Computed values

* Nb2ZnAl3(10-10) surface (P6_3/mmc, No. 194), 13.3 Å thick: r²SCAN average nearest-neighbor distance 2.625 angstrom, vertical distance between the film's topmost and bottommost nuclei 12.40 angstrom, min. internuclear distance 2.411 angstrom